DFT results

Pd5GaP (space group P4/mmm)
functional: HSE06
enthalpy of formation: -0.76 eV/atom

CdZr2Mo (space group P4/mmm)
functional: r2SCAN
a-axis lattice constant: 3.437 Å
unit cell dimension c: 6.878 Å
density: 7.987 g/cm^3
mean nearest-neighbor separation: 2.927 Å

BaSrAl4S8 (space group C222), -2% biaxial strain in the (100) plane
functional: HSE06
volume: 23.9 Å^3/atom

KSeO4 (space group P-1), +1.5% axial strain in the [100] direction
functional: PET-MAD-S 1.6 (machine-learned potential)
energy relative to the unstrained structure: 0.194 meV atom⁻¹
stress along the uniaxial loading direction (positive for tension): 0.241 GPa

Hg4SnS4Te (space group R3m), cell parameters taken from Pb4SnS4Te
functional: rev-vdW-DF2
remark: doubtful
density of states within about 0.2 eV of the Fermi energy: 0.166 states/eV per atom

Cs2NiIClBr2 (space group Pm)
functional: HSE06
enthalpy of formation: -1.44 eV/atom

Ag2VGaO4 (space group C2/m)
functional: r2SCAN
calculated Eg: 0.23 eV

C12H24MnN6O2S4 (space group P21/c), at 4 GPa
functional: HSE06+D3(BJ)
maximum local spin moment: 4.518 Bohr magnetons

fcc Ta
functional: rMS-RPBEl
density of states within about 0.2 eV of the Fermi energy: 1.190 states/eV per atom
average vF: 5.764 10⁵ m/s
relative energy E_rel (reference: Cccm structure): 152.4 meV atom⁻¹

KB6 (space group Pm-3m)
functional: r2SCAN
K0: 140 GPa

BaAl4O7 (space group C2/c)
functional: r2SCAN
calculated Eg: 4.35 eV

InGa2 (space group I4/mmm)
functional: r2SCAN
remark: doubtful: the k-mesh, or the interpolation on it, may be too coarse
a-axis lattice constant: 3.141 Å
unit cell dimension c: 12.60 Å

RbZn4P3 (space group R-3m), cell parameters taken from KZn4P3
functional: HSE06
calculated minimum direct energy gap: 1.220 eV

Hf2OsPdP2 (space group P-4m2)
functional: r2SCAN
calculated Eg: 0.24 eV

Zr2TiTe6 (space group C2/m)
functional: r²SCAN+D3(BJ)
remark: doubtful: it includes the strain energy of another functional's geometry
enthalpy of formation: -0.97 eV/atom

ordered MgS0.25Se0.5Te0.25 (space group Aem2)
functional: mBJ
remark: doubtful
direction-averaged hole mass mh (harmonic mean): 0.793 m_e

RbKH2I4 (space group I422), +1.5% uniaxial strain along [100]
functional: r2SCAN
energy relative to the unstrained structure: 0.346 meV atom⁻¹
stress along the uniaxial loading direction (positive for tension): 0.215 GPa

Cu4BeZnGe2Se6Te2 (space group Pm), +1.6% biaxial strain in the (001) plane
functional: HSE06
calculated Eg: 0.44 eV

IrCoNi2Si8 (space group R-3m), at 6 GPa
functional: r2SCAN
a-axis lattice constant: 3.790 Å
unit cell dimension c: 37.53 Å
density: 6.328 g/cm^3
mean nearest-neighbor separation: 2.290 Å
mean Ir-site bond distance (CN = 8): 2.403 Å

Pt6Cu2Zn (space group Fmmm)
functional: LDA
volume: 13.7 Å^3/atom

Zr6RuRh (space group I4/mmm), -2.4% biaxial strain in the (001) plane
functional: r²SCAN+rVV10
volume: 19.6 Å^3/atom

C4H9NO2Se (space group P-1)
functional: HSE06+D3
volume: 9.0 Å^3/atom

W2Ru7Co (space group P3m1), shear strain of +4.5% between the [1-100] and [0001] directions
functional: HSE06
calculated Eg: 0.00 eV

LuAlB2O6 (space group R-3)
functional: WC
calculated Eg: 5.74 eV

ordered Mg0.5Cd0.25Hg0.25Te (space group I-4), +3% (001) biaxial strain
functional: PBEsol
electron effective mass m*: 0.10 m_e

C2HgN2Se2 (space group C2/m)
functional: r²SCAN+D4
direction-averaged hole mass mh (harmonic mean): 0.985 m_e

La2ZnSb4 (space group P-4m2)
functional: SCAN
density of states within about 0.2 eV of the Fermi energy: 0.361 states/eV per atom

Ti2Nb2WRu3 (space group P4/mmm)
functional: MS-PBEl
remark: doubtful: it includes the strain energy of another functional's geometry
E_rel (reference: P4mm ordering, 17% unlike pairs): 76.06 meV atom⁻¹

Tl2NbBr2I4 (space group I4/mmm), cell parameters taken from Cs2NbBr2I4
functional: vdW-DF3-opt2
calculated Eg: 0.00 eV

BaAg2Ga3 (space group P6/mmm)
functional: TPSS
remark: doubtful: it includes the strain energy of another functional's geometry
enthalpy of formation: -0.30 eV/atom

SrMg6As2 (space group P4/mmm), at 3 GPa
functional: PBEsol
remark: doubtful
density of states within about 0.2 eV of the Fermi energy: 0.378 states/eV per atom

CaMgZnSi2 (space group I-4m2)
functional: LDA
density of states within about 0.2 eV of the Fermi energy: 0.356 states/eV per atom